DFT results

compound; case; theory; remark; result
F_O defect in amorphous InGaZnO4 with a low mass density of 5.24 g cm⁻³; at an O site originally bonded to Ga at 1.81 Å, Ga at 1.85 Å, Zn at 2.01 Å, Fermi level at the conduction band minimum, against ½F2 and ½O2; HSE06 (relaxed in HSE06); "a learned potential made the glass; not checked against measurements; one site in one model; may include the glass's own relaxation; the ion has left its site, so it's more like an interstitial near a neutral vacancy"; formation energy (charge -1) 0.86 eV
CH2CH(CH2)O/Mo(110) adsorption system; -; r²SCAN+rVV10//rev-vdW-DF2; the same calculation in rev-vdW-DF2 missed its lab check; formation energy (against CH4(g), H2O(g) and H2(g)) 1.30 eV
NH2 adsorbed on Ir(211); -; RPBE//rev-vdW-DF2; the same calculation in rev-vdW-DF2 missed its lab check; formation energy (against NH3(g) and H2(g)) -0.83 eV
CH2CHC/Rh(111) adsorption system; -; RPBE//rev-vdW-DF2; the same calculation in rev-vdW-DF2 missed its lab check; formation energy (against CH4(g) and H2(g)) 3.71 eV
CHCHCCHCHC/Ru(10-11) adsorption system; -; optB88-vdW//rev-vdW-DF2; the same calculation in rev-vdW-DF2 missed its lab check; formation energy (against CH4(g) and H2(g)) 4.48 eV
SiCl3/Ni(111) adsorption system; -; rev-vdW-DF2; this method missed its lab check; formation energy (against HCl(g), SiH4(g) and H2(g)) -3.80 eV
one added water molecule (whole or as two hydroxyls) in amorphous In-Ga oxide (In:Ga = 1:5); at a site beside a void where it rests at charge 0 as two hydroxyls, with O bonded to Ga at 1.89 Å, In at 2.20 Å, Ga at 2.26 Å, and O bonded to Ga at 1.93 Å, Ga at 1.94 Å, Fermi level at the conduction band minimum, against water vapour; HSE06 hybrid DFT; "a learned potential made the glass; not checked against measurements, and a related check on crystals missed; without dispersion; one site in one model"; formation energy (charge 0) -0.80 eV